Computed values

crystal, system, theory, remark, result
(0001)-oriented α-quartz (SiO₂) with 9.7 × 10¹⁴ geminal surface hydroxyls per cm², "etch step (*O)2SiF(OH) + HF(g) + NH3(g) → (*O)2SiF2 + H2O(g) + NH3(g) (HF replacing OH, with NH3 as the proton's relay), simulation box with 1.44 nm² in-plane area", r2SCAN+rVV10, "not checked against measurements; a lower adsorbed state, with the proton already passed, may exist; a proton is already shared or passed in the adsorbed state", simultaneous adsorption energy of both reactant molecules (below zero when bound) -1.37 eV
β-Si₃N₄(0001) with 6.0 × 10¹⁴ NH₂/cm² and 6.0 × 10¹⁴ NH/cm², "etch step (*N)2(*NH)Ge(NH2) + HF(g) + H2O(g) → (*N)2(*NH)GeF + H2O(g) + NH3(g) (HF replacing NH2, with H2O as the proton's relay; Ge in place of the reacting Si atom), simulation box with 1.50 nm² in-plane area", HSE06-D3(BJ)//r2SCAN+rVV10, not checked against measurements, simultaneous adsorption energy of both reactant molecules (below zero when bound) -1.29 eV; reaction energy from separated reactants to separated products -0.53 eV; energy change on forming the adsorbed products from the separated reactants -1.25 eV; product desorption energy (total for both gas molecules) 0.72 eV
"Si(111), with one H on each top Si atom", "etch step (*Si)2Si(OH)2 + H2O(g) + H2O(g) → (*Si)Si(OH)3 + *SiH + H2O(g) (H2O breaking the Si-Si back bond, with a second H2O as the proton's relay; once the site has reacted with 1 H2O), 1.15 nm² cell", HSE06-D3(BJ)//r2SCAN+rVV10, not checked against measurements, "joint adsorption energy of both molecules prior to reaction, with negative values for bound states -0.95 eV"
"Ge(100)-(2×1), with one OH and one H on each dimer, and every OH on the same side of the row", "etch step (*Ge)2(*GeH)Ge(OH) + HF(g) + H2O(g) → (*Ge)2(*GeH)GeF + H2O(g) + H2O(g) (HF replacing OH, with H2O as the proton's relay), at a site where one Ge atom starts bonded to O at 1.80, Ge at 2.44, Ge at 2.45, Ge at 2.51 Å, 1.28 nm² cell", HSE06-D3(BJ)//r2SCAN+rVV10, not checked against measurements, "joint adsorption energy of both molecules prior to reaction, with negative values for bound states -1.32 eV; reaction energy from the separated reactants to the separated products -0.24 eV; energy of the adsorbed product state with respect to the separated reactants -1.06 eV; ΔE_des for both gaseous products 0.83 eV"
"slab of Si₀.₅Ge₀.₅(100) with OH and H bonded to the Si and Ge atoms of each dimer, respectively, on alternating sides of the row", "etch step (*Ge)(*GeH)(*Si)Si(OH) + HF(g) + H2O(g) → (*Ge)(*GeH)SiF(OH) + *SiH + H2O(g) (HF breaking the Si-Si back bond, with H2O as the proton's relay), Si site, nearest neighbors before the step: O 1.66 Å, Si 2.36 Å, Ge 2.40 Å, Ge 2.47 Å, bond broken: 2.36 Å, cell area: 1.22 nm²", HSE06-D3(BJ)//r2SCAN+rVV10, not checked against measurements; one random arrangement of the alloy, simultaneous adsorption energy of both reactant molecules (below zero when bound) -1.22 eV
"GaN(0001), with three F for every four top Ga atoms", "etch step *GaF2 + *N + HF(g) + H2O(g) → *GaF2-F + *N-H + H2O(g) (HF splitting its H-F bond over GaF2 and N, with H2O as the proton's relay), periodic surface cell, 1.05 nm² in area", rev-vdW-DF2//r2SCAN+rVV10, not checked against measurements; the polar slab has an unscreened field, "joint adsorption energy of both molecules prior to reaction, with negative values for bound states -2.77 eV"